{"compound": "TiV3C", "space_group": "Pnma", "method": "r2SCAN", "ε′(633 nm)": 2.4, "imaginary part of the dielectric constant at a wavelength of 633 nm": 25}
{"compound": "C₁₁H₁₉ClN₂Pd", "space_group": "P1̄", "method": "r2SCAN+rVV10", "2p-projected electron count per C site in the occupied bands": 2.9, "occupied C 2p band centre relative to the VBM [eV]": -5.04, "3p-projected electron count per Cl site in the occupied bands": 5.6, "occupied Cl 3p band centre relative to the VBM [eV]": -1.95}